r2SCAN+rVV10 run on BaSrAu (space group I4mm) finished: Ba 5d contribution to N(EF) in states per eV per Ba atom = 0.87, Sr 4d contribution to N(EF) in states per eV per Sr atom = 0.74, Au 5d contribution to N(EF) in states per eV per Au atom = 0.054
r2SCAN+U run on BaLa₃Ti₄O₁₂ (space group P1) finished: principal component of the electric field gradient at the barium site = -5.71 ×10²¹ V/m², EFG asymmetry (Ba) = 0.18, magnitude of e²qQ/h at the Ba site = 32.6 MHz, max. NQR freq. (Ba) = 16.4 MHz
r2SCAN + spin-orbit coupling run on V₂MoRh (space group P4/mmm) finished: orbital moment of Rh for c-axis magnetisation = 0.005 μB, orbital magnetic moment of rhodium with spins along the a axis = 0.006 μB
r2SCAN run on Ba3Cu2O4F2 (space group I4/mmm) finished: F_vib(298 K) = -1 meV/atom
r2SCAN with HSE06 band edges run on InNbO4 (space group C2/m), Nb vacancy, in the growth that favours it most finished: energy of defect formation with the Fermi level at the gap centre = 6.43 eV
r2SCAN run on Mg2Pd3Au2 (space group C2/m), 197Au Mössbauer spectrum finished: nuclear quadrupole splitting of Au = 1.20 mm/s, principal component of the electric field gradient at the gold site = 11.3 ×10²¹ V/m², EFG asymmetry (Au) = 0.06
r2SCAN run on amorphous Sc₀.₈Si₀.₂O₁.₆ on a 4H-SiC substrate (remark: a learned potential made the glass) finished: volumetric mass density of the gate dielectric = 3.435 g/cm³, electronic contribution to the insulator's dielectric constant = 3.733
r2SCAN run on La₄IrPd (space group P2₁/m) finished: principal component of the electric field gradient at the iridium site = -29.2 ×10²¹ V/m², EFG asymmetry (Ir) = 0.63, magnitude of e²qQ/h at the Ir site = 576 MHz, max. NQR freq. (Ir) = 306 MHz
HSE06 run on amorphous Ta₂O₅, Agᵢ defect, ⟨…⟩ over sites (remark: this method failed its lab check; a learned potential made the glass; the carrier often lies away from the defect) finished: ε(3+/2+) − Ev = 1.36 eV, Ec − ε(3+/2+) = 3.52 eV, ε(3+/1+) − Ev = 1.18 eV, Ec − ε(3+/1+) = 3.71 eV
HSE06 + spin-orbit coupling run on Ge/Si₀.₅₃₁₂₅Ge₀.₄₀₆₂₅Sn₀.₀₆₂₅ heterostructure, strained to Si₀.₂₅Ge₀.₇₅ (001) (remark: the electron barrier from the first layer into the second missed its lab check) finished: barrier height for electrons going from Ge to Si₀.₅₃₁₂₅Ge₀.₄₀₆₂₅Sn₀.₀₆₂₅ = -0.176 eV
r2SCAN + spin-orbit coupling run on CrMn₂FeN (space group P4/mmm) finished: MAE density = -1.39 MJ/m³, E_MCA = -0.13 meV per magnetic atom
r2SCAN with HSE06 band edges run on Ba2ZnGe2O7 (space group P-421m), Al on Ge's site, in the growth that favours it most finished: energy of defect formation with the Fermi level at the gap centre = 0.77 eV
r2SCAN with HSE06 band edges run on SrCu₂O₄ (space group I4₁/a), Cu_Sr defect (remark: further charges may be stable) finished: Ec − ε(0/1−) = 0.43 eV
r2SCAN run on Hf₂RhIr (space group Pmmn), 193Ir Mössbauer parameters finished: nuclear quadrupole splitting of Ir = 0.57 mm/s, principal component of the electric field gradient at the iridium site = 3.66 ×10²¹ V/m², EFG asymmetry (Ir) = 0.20
r2SCAN with HSE06 band edges run on orthorhombic SrHfO₃ (space group Pnma), Hfᵢ defect, in the growth regime where the defect forms most readily finished: defect formation energy of the +4 charge state for EF at the valence band edge = -10.85 eV, defect formation energy of the +3 charge state for EF at the valence band edge = -6.27 eV, defect formation energy of the +2 charge state for EF at the valence band edge = -2.23 eV, defect formation energy of the +1 charge state for EF at the valence band edge = 2.90 eV, defect formation energy of the 0 charge state for EF at the valence band edge = 7.53 eV, defect formation energy of the -1 charge state for EF at the valence band edge = 12.96 eV
r2SCAN + spin-orbit coupling run on FeRh₂Pt₈ (space group C2/m) finished: MAE density = 1.90 MJ/m³, E_MCA = 1.9 meV per magnetic atom, anisotropy field = 8.9 T, magnetic hardness parameter = 2.89, theoretical limit of the magnetic energy product (BH)_max = 57 kJ/m³